Simulation summary

Crystal & Space group & System & Theory & Remark & Result \\
\hline
bare (0001)-oriented cobalt surface & - & Cl atom (bonded to 3 Co of the surface; one of 2 alike) of reacted AlMeCl2 (split into CH3Al (on Co) and 2 × Cl (on Co)), 1.19 nm⁻² coverage & r²SCAN ΔSCF on r²SCAN+rVV10 geometries & not checked against measurements; other products may be lower & core-level Cl 2p3/2 binding-energy shift (relative to Cl bonded to Al in gaseous AlMeCl2, after adding the adsorbate-free surface's work function) -2.18 eV; initial-state part of the Cl 2p3/2 shift (relative to Cl bonded to Al in gaseous AlMeCl2, after adding the adsorbate-free surface's work function) 1.16 eV; final-state (screening) part of the Cl 2p3/2 shift (relative to Cl bonded to Al in gaseous AlMeCl2, after adding the adsorbate-free surface's work function) -3.34 eV \\
one W atom filling a single Ni vacancy 4.3 Å beneath the Al-terminated (100) facet of NiAl & - & - & BEEF-vdW on rescaled rev-vdW-DF2 geometries & the same calculation in rev-vdW-DF2 missed its lab check on pure metals; the clean slab may be magnetic & substitution energy (W taken from solid W, Ni returned to ferromagnetic solid Ni) 2.55 eV \\
O vacancy with 2 N in place of 2 O beside it near the interface of monoclinic HfO2(001) on amorphous SiO2 & - & interface 1, 0.2 Å deep in the monoclinic HfO$_2$ & HISS & one site in one model; a metastable level in HSE06; involves a charge at which two N have bonded as N2 or its anion; the defect moves or rebonds away from this site; its depth differs with its charge; the same calculation in HSE06 missed its lab check & transition level above valence band of monoclinic HfO2 (+6/+5) 3.33 eV \\
orthorhombic titanium disilicide (TiSi$_2$) & No. 63 & phosphorus trapped by the titanium vacancy, phosphorus with 8 Si in its first coordination shell & RPBE on rescaled r²SCAN geometries & not checked against measurements; the lowest interstitial has a host atom off its site, which may take a high barrier to reach; in the undisturbed crystal it would dissolve less, bind to vacancies more strongly and perhaps move faster & binding energy of interstitial P to the vacancy (positive if they attract, without zero-point energy) 2.77 eV; binding energy of interstitial P to the vacancy (positive if they attract, with zero-point energy from r2SCAN) 2.78 eV \\
clean Mo(110) + 7.2 H/nm² & - & recoil ejection of MoH from the surface, outward kick normal to the surface on all of MoH including shared ligands, 10 Mo-Mo, 1 Mo-H, 2 H-Mo bonds to the surface, Mo 1.11 Å below the highest atom, A = 0.84 nm², T = 0 K & r²SCAN molecular dynamics & this method missed its lab check on differences between elements' cohesive energies; it passes close to another atom & threshold recoil energy (at which the Mo leaves as Mo) 7.88 eV \\
bare (110)-oriented tungsten surface & - & Mg atom (bonded to 2 C, and to 4 W of the surface) of intact adsorbed MgCp2, 0.88 nm⁻² coverage & r²SCAN on r²SCAN+rVV10 geometries & partly dissociated, with a bond stretched by over 18% & Bader charge of Mg (ground state) 1.54 e; Bader charge of Mg (with the core hole, counting its charge) 1.29 e; adsorbate's gain of Bader electrons with the core hole (which overstates the charge transfer) 1.24 \\
the reaction SiFI2* → SiFI* + I* on Mo/Si-terminated tetragonal MoSi2(110) & - & - & rev-vdW-DF2 & this method missed its lab check; the top lies below the separated reactants or products & activation barrier from the adsorbed reactant 0.15 eV \\
InP & P63mc & wurtzite structure, in shear on (10-10) along [-12-10], other stresses relaxed & r²SCAN & not checked against measurements & engineering shear strain at the peak stress 28 % \\
amorphous indium-zinc oxide (1:5 In:Zn) & - & In atom (neighbours O at 2.13, 2.15, 2.17 and 2.32 Å; H at 2.22 Å; nearest metal Zn at 2.79 Å; 2.15 Å from the defect) with the most spin in its sphere at an O vacancy holding one H (charge 0; as H on metal; the missing O was bonded to 2 In and 1 Zn; nearest metals Zn at 2.0 Å, In at 2.1 Å, In at 2.6 Å, Zn at 2.8 Å and Zn at 3.0 Å) & r²SCAN & a learned potential made the glass; it may ionize in a larger cell; this form is never the stable one in HSE06 & net s spin on the atom (in its PAW sphere) 0.078 electrons; net p spin on the atom (in its PAW sphere) 0.060 electrons; net d spin on the atom (in its PAW sphere) 0.008 electrons \\
EtOH adsorbed on bare α-Al2O3(1-102) & - & adsorbed without dissociation, 0.82/nm² & RPBE-D3//r²SCAN+rVV10 & - & adsorption energy (negative if bound) -1.66 eV \\
amorphous InGaZnO4 with 6.9 OH per nm² & - & band of the bend of OH bonded to Ga (mixed with the bend of OH bonded to two Zn; one mode per cell) at the reacting site before the step O-SiH3* + H2O → O-SiH2(OH)* + H2 (earlier: SiH3(NiPr2) binds at O-H and loses NiPr2 as HNiPr2), 1.2 nm² cell & GGA-PBEsol & such values missed their lab check in r2SCAN+rVV10; one small patch, and a learned potential made the glass & harmonic wavenumber 826 cm-1 \\
O interstitial in 1:4:1 (In:Ga:Zn) amorphous In-Ga-Zn oxide & - & site stable as a peroxide at charge 0, O coordinated by Ga (1.94 Å) and In (2.22 Å), its partner O by Ga (1.93 Å) and Ga (2.27 Å), with E$_F$ at the CBM and the chemical potential taken from ½O$_2$ & HSE06 (relaxed in HSE06) & a learned potential made the glass; not checked against measurements, and a related check on crystals missed; one site in one model; a lower form of another sort isn't counted & formation energy (charge -1) -0.16 eV \\
α-cristobalite SiO$_2$ (101) with 4.9 Q3 silanols per nm² & - & one impact of a neutral 25 eV Ar atom, straight down the normal, aimed 0.60 Å off the H atom sitting 0.1 Å above the top and 1.31 Å off the O atom sitting 0.3 Å below the top, slab at 0 K, at the point of strongest force on the projectile & RPBE on r²SCAN geometries & not checked against measurements; one trajectory, not a mean & potential energy (relative to the slab at rest and the projectile far away) 5.71 eV \\
reaction of the SiO$_2$ model cluster Si(OH)F$_2$-OSi(OH)$_3$ with OH⁻ and N(CH$_3$)$_4$⁺ in water that breaks the Si–O bond & - & microsolvated by 3 additional H2O, c(preassociated etchant) = 1 mol/L, associative path & PBE0-D3(BJ)/SMD//B3LYP-D4 & this method missed its lab check & Gibbs energy barrier at 25 °C (largest rise from the reactants or any minimum reached first) 67.0 kJ/mol; log10 of the Eyring rate per bond in s⁻¹ (25 °C, 1 mol/L of preassociated etchant) 1.1 \\
wurtzite gallium mononitride & - & In–Zn defect pair (In$_{\mathrm{Ga}}$–Zn$_{\mathrm{Ga}}$), charge 0, spin 1/2, about Cs symmetry, nucleus: Zn with 4 N at 1.98 to 2.13 Å, part of the defect, 2.13 Å from the atom with the most spin & PBEsol on HSE06 geometries & the isotropic part lacks core polarization & isotropic ⁶⁷Zn hyperfine coupling a -15.2 MHz; axial ⁶⁷Zn hyperfine coupling b (A∥ = a + 2b) 4.70 MHz \\
the aqueous cleavage of the Ta-O bond of TaO(OH)2-OTaO(OH)2 (a cluster model of Ta2O5) by F⁻ & - & 4 further explicit waters, etchant at 1 mol/L, a path on which the metal first binds the new group & ωB97M-V/SMD//B3LYP-D4 & this method missed its lab check; includes the metal's uptake of water; the metal may hold too few waters; forms with a further bridge, which can be much lower, were left out & Gibbs energy of the product complex relative to the separated reactants (25 °C) -102.5 kJ/mol \\
fluorite calcium difluoride & - & Al–vacancy pair moving on the Ca sublattice, path: the lowest for long-range travel, charge -1 & r²SCAN & not checked against measurements & migration barrier 1.56 eV \\
diamond cubic elemental silicon & - & Ge–Cu defect pair (Ge$_{\mathrm{Si}}$–Cu$_{\mathrm{i}}$), charge 0, spin 1/2, about C2v symmetry, nucleus: Si with 4 Si at 2.35 Å, 4.77 Å from the atom with the most spin, mean of 2 alike & r²SCAN on HSE06 geometries & probably depends on the cell's size & net spin on the atom (in its Voronoi cell) 0.030 electrons \\
hydrogen interstitial defect in a-In-Ge-O, In/Ge = 5/1 & - & N = 155 atoms, sample 2 & HSE & a learned potential made the glass; not checked against measurements; the RPA puts such levels lower in energy; corrected for the glass's own relaxation & transition level below conduction band (+1/-1, between each charge's most stable site, counting only the hydride at -1) -1.52 eV; transition level below conduction band (+1/-1, between each charge's most stable site) -0.96 eV \\
a single Cu adatom at an A step (with a square microfacet) of Zn(0001) & - & - & transition-state theory on RPBE with r²SCAN+rVV10's prefactor & the same calculation in r2SCAN+rVV10 missed its lab check on barriers; the adatom is metastable, as it's lower once it enters or rearranges the surface; only a scale, as the barrier is under 3 kT & rate per path of hopping on the terrace (25 °C) 1.4e+12 s⁻¹; rate per path of hopping on the terrace (100 °C) 1.6e+12 s⁻¹; rate per path of hopping on the terrace (250 °C) 1.8e+12 s⁻¹; rate per path of hopping on the terrace (400 °C) 1.9e+12 s⁻¹ \\
(V_N + 2H) defect near the interface of Si$_3$N$_4$ on the polar surfaces of Al$_{0.25}$Ga$_{0.75}$N & - & within Al$_{0.25}$Ga$_{0.75}$N at 1.4 Å from interface 1, formed by Si$_3$N$_4$ and the metal-polar (0001) surface of Al$_{0.25}$Ga$_{0.75}$N & HSE & one site in one model; its depth differs with its charge & net spin moment (charge state +1) 0.00 μB \\
amorphous In-Ga-Zn oxide (In:Ga:Zn = 2:1:2) & - & O atom (bonded to 3 In and 1 Zn at 2.09 to 2.49 Å), defect-free, quenched sample 6 & LAK on r²SCAN geometries & such values missed their lab check; a learned potential made the glass & quadrupole coupling C_Q of ¹⁷O 4.51 MHz \\
aminated m-HfO$_2$(001) surface with bridging NH$_2$ and bridging OH coverages of 3.8 and 3.8 nm⁻², respectively & - & surface Hf atom (bonded to 5 O and N, and to Cl of the adsorbate; 1.2 Å below the adsorbate-free surface's top heavy atom) beside reacted HCl (split into Cl (on Hf) and H (on O)), 0.95 nm⁻² coverage & r²SCAN+rVV10 & the surface is metastable, as it has a lower form; other products may be lower & shortest bond length Hf-O 2.06 Å; longest bond length Hf-O 2.24 Å; bond length Hf-N 2.22 Å; bond length Hf-Cl (to the adsorbate) 2.61 Å \\
NbB2 & P6/mmm & interstitial V & PBEsol on r²SCAN geometries & not checked against measurements; it pushes an atom of B off its site & solution energy (against bulk V) 8.14 eV \\